First-principles data

1. isolated neutral Xe–Bi atom pair, lowest electronic state found, positive when Bi carries the partial positive charge: scalar-relativistic r2SCAN dipole at 1.5 Å internuclear separation -3.29 D, dipole at 1.6 Å internuclear separation -3.47 D, dipole at 1.8 Å internuclear separation -3.61 D, dipole at 2 Å internuclear separation -3.54 D, dipole at 2.2 Å internuclear separation -3.36 D, dipole at 2.4 Å internuclear separation -3.12 D
2. gaseous H2NO, name: aminoxyl radical: ωB97M-V without VV10//ωB97X-D3(BJ) dipole moment 3.06 D
3. isolated neutral Sn–Ta atom pair, lowest electronic state found, positive when Ta carries the partial positive charge: scalar-relativistic r2SCAN dipole at 0.9 Å internuclear separation 4.23 D, dipole at 1 Å internuclear separation 5.82 D, dipole at 1.1 Å internuclear separation 5.69 D, dipole at 1.2 Å internuclear separation 3.34 D, dipole at 1.3 Å internuclear separation 3.18 D, dipole at 1.4 Å internuclear separation 2.91 D
4. gaseous Ru(C2H4)(CO), name: carbonyl(ethylene)ruthenium: ωB97M-V without VV10//ωB97X-D3(BJ) (remark: a ground state's spin is unsure) dipole moment 3.75 D
5. gaseous MoCl5(NCO), name: pentachloro(isocyanato)molybdenum: ωB97M-V without VV10//ωB97X-D3(BJ) dipole moment 1.03 D
6. isolated neutral He–N atom pair, lowest electronic state found, positive when N carries the partial positive charge: scalar-relativistic r2SCAN dipole at 1.2 Å internuclear separation -1.55 D, dipole at 1.3 Å internuclear separation -0.91 D, dipole at 1.4 Å internuclear separation -0.76 D, dipole at 1.5 Å internuclear separation -0.61 D, dipole at 1.6 Å internuclear separation -0.48 D, dipole at 1.8 Å internuclear separation -0.28 D
7. isolated neutral Si–Kr atom pair, lowest electronic state found, positive when Kr carries the partial positive charge: scalar-relativistic r2SCAN dipole at 0.5 Å internuclear separation 1.01 D, dipole at 0.6 Å internuclear separation 2.29 D, dipole at 0.7 Å internuclear separation 3.14 D, dipole at 0.8 Å internuclear separation 4.08 D, dipole at 0.9 Å internuclear separation 4.80 D, dipole at 1 Å internuclear separation 4.67 D
8. gaseous NiF2: PBE0-D3(BJ) dipole moment 0.00 D, HOMO level -9.65 eV, calculated ΔE_HOMO-LUMO 5.54 eV, zero-point vibrational energy (ZPVE) 10.2 kJ mol⁻¹, standard-state entropy at 298 K 263 J/(mol K), harmonic vibrational frequency of the most intense IR band 821 cm^-1
9. gaseous SeHI: PBE0-D3(BJ) dipole moment 0.77 D, HOMO level -6.76 eV, calculated ΔE_HOMO-LUMO 3.98 eV, zero-point vibrational energy (ZPVE) 20.3 kJ mol⁻¹, standard-state entropy at 298 K 283 J/(mol K), harmonic vibrational frequency of the most intense IR band 714 cm^-1
10. gaseous Si(CH3)2(N(CH3)2)(CH2SiH2CH2SiH2N(CH3)2): ωB97X-D3(BJ) dipole moment 1.72 D
11. gaseous Si(OH)(OMe)3: PBE0-D3(BJ) dipole moment 0.33 D, HOMO level -8.17 eV, calculated ΔE_HOMO-LUMO 7.97 eV, zero-point vibrational energy (ZPVE) 376.7 kJ mol⁻¹, standard-state entropy at 298 K 452 J/(mol K), harmonic vibrational frequency of the most intense IR band 1152 cm^-1
12. gaseous GeClI2, name: chlorodiiodogermyl radical: ωB97M-V without VV10//ωB97X-D3(BJ) dipole moment 1.03 D
13. gaseous MoO2Cl2(NHMe2), name: dichloro(dimethylamine)dioxomolybdenum: ωB97M-V without VV10//ωB97X-D3(BJ) dipole moment 5.93 D
14. gaseous CrOCl2: ωB97X-D3(BJ) dipole moment 0.71 D
15. gaseous Mo(CH2SiH2CH2SiH2N(CH3)2)(N(CH3)2)3: ωB97X-D3(BJ) dipole moment 3.00 D
16. gaseous [AlH2(NMe2)]2: PBE0-D3(BJ) dipole moment 0.70 D, HOMO level -7.51 eV, calculated ΔE_HOMO-LUMO 7.16 eV, zero-point vibrational energy (ZPVE) 514.4 kJ mol⁻¹, standard-state entropy at 298 K 435 J/(mol K), harmonic vibrational frequency of the most intense IR band 735 cm^-1